Simulation summary

## NiSc [Pm-3m]
HSE06 results
density of states within about 0.2 eV of the Fermi energy: 0.481 states/eV per atom
mean Fermi speed: 8.393 10⁵ m/s

## Al₂Co₂RuFeTi₂ [No. 115]
HSE06 results
volume: 12.3 Å³/atom

## intermetallic Ru₄NiPt₃Al₈ [No. 139]
PET-OMat-S (machine-learned potential) results
ΔEf: -0.87 eV atom⁻¹

## iron nickel silicide Fe₃NiSi₄ [No. 146], at 5 GPa
PBEsol results
density of states within about 0.2 eV of the Fermi energy: 0.502 states/eV per atom
spin polarisation of the electronic states near the Fermi level: -52.56 %
maximum local spin moment: 0.638 Bohr magnetons
E_MCA (positive: easy axis, negative: easy plane): -0.015 meV per atom
E_MCA/V (easy axis positive): -0.222 MJ/m³
orbital moment of the most magnetic element: 0.015 Bohr magnetons

## In₂Al₅As₄Bi₃ [No. 160]
PET-OMat-S (machine-learned potential) results
ΔEf: -0.14 eV atom⁻¹

## LaBi [P4/mmm], on the lattice of LaSb
PBEsol+D3 results
remark: doubtful
mean Fermi speed: 4.243 10⁵ m/s

## ordered Mg₀.₅Zn₀.₂₅Hg₀.₂₅Se [No. 8], -2% [100] uniaxial strain
rSCAN results
calculated electronic band gap: 1.54 eV

## HfSn₄S₄Se₆ [No. 156]
r2SCAN+D3(BJ) results
conduction-band effective mass: 0.45 m₀

## intermetallic Yb₂AgAuIn₄ [No. 38], +3% [010] uniaxial strain
r2SCAN results
longest Ag–neighbour distance in the first coordination sphere: 3.303 Å
average transverse strain: -0.959 %

## VHf₂S₄Se₂ [No. 156]
rev-vdW-DF2 results
density of states within about 0.2 eV of the Fermi energy: 0.245 states/eV per atom
spin polarisation of the electronic states near the Fermi level: -13.91 %
maximum local spin moment: 0.970 Bohr magnetons

## paraelectric barium aluminate
PBEsol results
remark: doubtful
harmonic average of the effective mass of holes over crystal directions: 3.310 m₀

## CF₃I [No. 64], at 1.5 GPa
rVV10 results
harmonic average of the effective mass of holes over crystal directions: 1.337 m₀